BaSr2As4 (No. 43), electrons; r²SCAN+SOC (remark: The undoped crystal's own electrons and holes change the coefficient by 10 μV/K or more up to 10¹⁹ per cm³ at 900 K, and the second set's often at heavier doping and lower temperature too. Those values hang on the gap, and on giving electrons and holes the same relaxation time. r2SCAN usually makes a gap too narrow. HSE06 gives these bands a gap of 1.11 eV); Seebeck coefficient at 600 K (doping 1e+18 per cm³): -546 μV/K; Seebeck coefficient at 600 K (doping 1e+19 per cm³): -353 μV/K; Seebeck coefficient at 600 K (doping 1e+20 per cm³): -174 μV/K; Seebeck coefficient at 600 K (doping 1e+21 per cm³): -74 μV/K
LaYCu2O2Te2 (No. 99), electrons; r²SCAN+SOC; Seebeck coefficient at 600 K (doping 1e+18 per cm³): -636 μV/K; Seebeck coefficient at 600 K (doping 1e+19 per cm³): -438 μV/K; Seebeck coefficient at 600 K (doping 1e+20 per cm³): -243 μV/K; Seebeck coefficient at 600 K (doping 1e+21 per cm³): -84 μV/K
La2N2S (No. 15), holes; HSE06+SOC; Seebeck coefficient at 600 K (doping 1e+18 per cm³): 680 μV/K; Seebeck coefficient at 600 K (doping 1e+19 per cm³): 482 μV/K; Seebeck coefficient at 600 K (doping 1e+20 per cm³): 286 μV/K; Seebeck coefficient at 600 K (doping 1e+21 per cm³): 111 μV/K
HgC4N2H4Br2 (No. 12), electrons; HSE06+SOC; Seebeck coefficient at 600 K (doping 1e+18 per cm³): -655 μV/K; Seebeck coefficient at 600 K (doping 1e+19 per cm³): -457 μV/K; Seebeck coefficient at 600 K (doping 1e+20 per cm³): -264 μV/K; Seebeck coefficient at 600 K (doping 1e+21 per cm³): -101 μV/K
kalsilite (KAlSiO4) (No. 173), holes; HSE06+SOC; Seebeck coefficient at 600 K (doping 1e+18 per cm³): 799 μV/K; Seebeck coefficient at 600 K (doping 1e+19 per cm³): 601 μV/K; Seebeck coefficient at 600 K (doping 1e+20 per cm³): 403 μV/K; Seebeck coefficient at 600 K (doping 1e+21 per cm³): 212 μV/K
ordered Ga0.5Al0.5PS4 (No. 16), electrons; r²SCAN+SOC; Seebeck coefficient at 600 K (doping 1e+18 per cm³): -764 μV/K; Seebeck coefficient at 600 K (doping 1e+19 per cm³): -566 μV/K; Seebeck coefficient at 600 K (doping 1e+20 per cm³): -368 μV/K; Seebeck coefficient at 600 K (doping 1e+21 per cm³): -173 μV/K
TlPt2S3 (No. 164), electrons; HSE06+SOC; Seebeck coefficient at 600 K (doping 1e+18 per cm³): -679 μV/K; Seebeck coefficient at 600 K (doping 1e+19 per cm³): -480 μV/K; Seebeck coefficient at 600 K (doping 1e+20 per cm³): -285 μV/K; Seebeck coefficient at 600 K (doping 1e+21 per cm³): -106 μV/K
ZnInF3 (Cmcm), electrons; HSE06+SOC; Seebeck coefficient at 600 K (doping 1e+18 per cm³): -516 μV/K; Seebeck coefficient at 600 K (doping 1e+19 per cm³): -470 μV/K; Seebeck coefficient at 600 K (doping 1e+20 per cm³): -272 μV/K; Seebeck coefficient at 600 K (doping 1e+21 per cm³): -63 μV/K
SrZrSiO5 (No. 15), electrons; HSE06+SOC; Seebeck coefficient at 600 K (doping 1e+18 per cm³): -637 μV/K; Seebeck coefficient at 600 K (doping 1e+19 per cm³): -440 μV/K; Seebeck coefficient at 600 K (doping 1e+20 per cm³): -250 μV/K; Seebeck coefficient at 600 K (doping 1e+21 per cm³): -104 μV/K
Ge3Te2Se (No. 156), electrons; HSE06+SOC; Seebeck coefficient at 600 K (doping 1e+18 per cm³): -502 μV/K; Seebeck coefficient at 600 K (doping 1e+19 per cm³): -334 μV/K; Seebeck coefficient at 600 K (doping 1e+20 per cm³): -166 μV/K; Seebeck coefficient at 600 K (doping 1e+21 per cm³): -102 μV/K
AlRhO3 (No. 194), electrons; HSE06+SOC; Seebeck coefficient at 600 K (doping 1e+18 per cm³): -762 μV/K; Seebeck coefficient at 600 K (doping 1e+19 per cm³): -563 μV/K; Seebeck coefficient at 600 K (doping 1e+20 per cm³): -366 μV/K; Seebeck coefficient at 600 K (doping 1e+21 per cm³): -178 μV/K
Ag4Bi3InS8 (R-3m), holes; r²SCAN+SOC (remark: The undoped crystal's own electrons and holes change the coefficient by 10 μV/K or more up to 10²⁰ per cm³ at 300 K, up to 10²¹ at 600 K and up to 10²¹ at 900 K, and the second set's often at heavier doping and lower temperature too. Those values hang on the overlap, and on giving electrons and holes the same relaxation time. r2SCAN can close a real gap. HSE06 gives these bands a gap of 0.06 eV); Seebeck coefficient at 600 K (doping 1e+18 per cm³): 51 μV/K; Seebeck coefficient at 600 K (doping 1e+19 per cm³): 55 μV/K; Seebeck coefficient at 600 K (doping 1e+20 per cm³): 87 μV/K; Seebeck coefficient at 600 K (doping 1e+21 per cm³): 103 μV/K